Computed values

[r2SCAN] TiTa2AlC2 [P63/mmc]: mean atomic volume = 12.9 Å³/atom
[r2SCAN] Au6AlBi [P4/mmm]: mean atomic volume = 20.1 Å³/atom
[r2SCAN] Ag3Sc3AlSe8 [R-3m]: mean atomic volume = 22.6 Å³/atom
[r2SCAN] ordered Mg0.5Zn0.5Pd3 [P4/mmm]: mean atomic volume = 14.8 Å³/atom
[r2SCAN] Ba2Pt6ZnSi [R-3m]: mean atomic volume = 21.4 Å³/atom
[r2SCAN] RbMnCoAs2 [I-4m2]: mean atomic volume = 22.7 Å³/atom
[r2SCAN] Li2MnScS4 [P2/m]: mean atomic volume = 17.1 Å³/atom
[r2SCAN] YCu3Si2 [C2/m]: mean atomic volume = 15.2 Å³/atom
[r2SCAN+U+rVV10] RbAgFeBr5 [C2/c]: mean atomic volume = 32.8 Å³/atom
[r2SCAN] Sc2Mg3Co2 [Cmmm]: mean atomic volume = 19.4 Å³/atom
[r2SCAN] Ti8ZnBi2 [C2/m]: mean atomic volume = 18.6 Å³/atom
[r2SCAN] MnPd8Ge2 [Cm]: mean atomic volume = 15.3 Å³/atom